Calculated properties

* monoclinic (P21/c) Hf0.5Zr0.5O2 with Sc on 3.12% of the cation sites and H on 1.56% of the anion sites, stress-free, one quasi-random Zr16Hf15ScO63H cell: r2SCAN+rVV10 (remark: not checked against measurements) shortest lattice parameter of the pseudocubic cell 5.112 angstrom, median of the three pseudocubic lattice parameters 5.201 angstrom, longest pseudocubic lattice parameter 5.279 angstrom
* N-doped antipolar Pbca HfO₂ (3.12% of anion sites) with charge-compensating vacancies on 1.56% of the O sites, Hf₃₂O₆₁N₂ cell, energetically most favorable orientation of this phase when held to the polar phase's (001) plane at -2% equibiaxial strain: DFT (PBEsol) (remark: not checked against measurements) shortest lattice parameter of the pseudocubic cell 4.919 angstrom, median of the three pseudocubic lattice parameters 5.120 angstrom, longest pseudocubic lattice parameter 5.229 angstrom
* La/V-codoped ZrO₂ in the antipolar Pbca phase, 3.12 cation% La and 3.12 cation% V, 0 GPa, Zr₃₀LaVO₆₄ quasirandom supercell, single configuration: DFT (r2SCAN) (remark: not checked against measurements) shortest lattice parameter of the pseudocubic cell 5.057 angstrom, median of the three pseudocubic lattice parameters 5.113 angstrom, longest pseudocubic lattice parameter 5.277 angstrom
* P21/c HfO₂ with 9.38% of the cations replaced by Sc and 9.38% by V, 0 GPa, Hf₂₆Sc₃V₃O₆₄ quasirandom supercell, single configuration: DFT (PBEsol) (remark: not checked against measurements) shortest lattice parameter of the pseudocubic cell 5.065 angstrom, median of the three pseudocubic lattice parameters 5.123 angstrom, longest pseudocubic lattice parameter 5.284 angstrom
* monoclinic (P21/c) Hf0.5Zr0.5O2 with N on 3.12% of the anion sites and compensating vacancies on 1.56% of the O sites, clamped to the polar phase's (001) plane at -2% biaxial strain, in its own lowest orientation, one quasi-random Hf16Zr16O61N2 cell: DFT (PBEsol) (remark: not checked against measurements) shortest lattice parameter of the pseudocubic cell 4.935 angstrom, median of the three pseudocubic lattice parameters 5.134 angstrom, longest pseudocubic lattice parameter 5.371 angstrom
* non-polar Pbcn phase of HfO₂ with 6.25% of the cations replaced by Ba and 12.5% by Ta, 0 GPa, Hf₂₆Ta₄Ba₂O₆₄ quasirandom supercell, single configuration: r2SCAN+rVV10 (remark: not checked against measurements) shortest lattice parameter of the pseudocubic cell 4.930 angstrom, median of the three pseudocubic lattice parameters 5.229 angstrom, longest pseudocubic lattice parameter 5.671 angstrom
* polar o-Hf₀.₅Zr₀.₅O₂ with 12.5% of the cations replaced by Ti, coherent with the (001) plane of the polar phase at -2% biaxial strain, in its own most stable orientation, one SQS supercell (Hf₁₄Zr₁₄Ti₄O₆₄): r2SCAN+rVV10 (remark: not checked against measurements) shortest lattice parameter of the pseudocubic cell 4.896 angstrom, median of the three pseudocubic lattice parameters 5.131 angstrom, longest pseudocubic lattice parameter 5.254 angstrom
* antipolar Pbca HfO₂ co-doped with 6.25% Al on the cation sublattice and 3.12% H on the anion sublattice, 0 GPa, Hf₃₀Al₂O₆₂H₂ quasirandom supercell, single configuration: DFT (r2SCAN) (remark: not checked against measurements) shortest lattice parameter of the pseudocubic cell 4.988 angstrom, median of the three pseudocubic lattice parameters 5.027 angstrom, longest pseudocubic lattice parameter 5.197 angstrom
* Ba:Hf₀.₅Zr₀.₅O₂ in the antipolar Pbca phase, 6.25 cation% Ba, with compensating V_O on 3.12% of O sites, coherent with the (001) plane of the polar phase at 0% biaxial strain, in its own most stable orientation, one SQS supercell (Hf₁₅Zr₁₅Ba₂O₆₂): DFT (r2SCAN) (remark: not checked against measurements) shortest lattice parameter of the pseudocubic cell 5.051 angstrom, median of the three pseudocubic lattice parameters 5.134 angstrom, longest pseudocubic lattice parameter 5.313 angstrom